Computed values

PBEsol on HSE06 geometries gives interstitial Ti in zinc-blende GaAs [F-43m] (charge +1, spin 3/2, about Td symmetry, nucleus: As with 4 Ga at 2.39 to 2.46 Å, 5.02 Å from the atom with the most spin, mean of 4 alike) (remark: the isotropic part lacks core polarization; in a test radical the isotropic part was over 25% off the all-electron value) a ⁷⁵As isotropic hfcc of 12.0 MHz and a ⁷⁵As anisotropic hyperfine constant b (A∥ = a + 2b) of -0.45 MHz.

r²SCAN+rVV10 with PBEsol's Born charges and ε∞ predicts that Sr₄Ti₃O₁₀ in the Ruddlesden-Popper structure with 1 substitutional Ca on the Sr sublattice per 2-formula-unit cell (stress-free, space group P1, the ideal Ruddlesden-Popper cell's axes a ≤ b, single domain at 0 K and fixed strain) (remark: this method missed its lab check; the cell is polar, so this may be a frozen ferroelectric's response) has a lowest principal static dielectric constant of 40.8, an intermediate principal static dielectric constant of 168 and a max. principal static k-value of 229.

B3LYP-D4/C-PCM gives the first TS in HF-mediated Si-Si bond cleavage of the silicon cluster Si(SiH₃)(OH)₂-SiH₃ in water (6 further explicit waters, etchant at 1 mol/L, associative path; at this point: Si-F forms) a Si–Si(leaving group) distance of 2.340 Å, an absolute value of the imaginary frequency of 67 1/cm, a Si-F distance (forming bond) of 2.319 Å and an angle between the incoming and leaving groups at the reaction center of 75 °.

r²SCAN+rVV10 predicts that the etch step (*N)2(*NH)Si(OCH3) + HF(g) → (*N)2(*NH)SiF + CH3OH(g) (HF replacing OCH3) on (0001)-oriented β-Si₃N₄ covered by NH₂ and NH species at respective areal densities of 6.0 and 6.0 per nm² (1.50 nm² slab model) (remark: not checked against measurements) has an energy change on adsorption of the intact reactant (negative if bound) of -0.86 eV.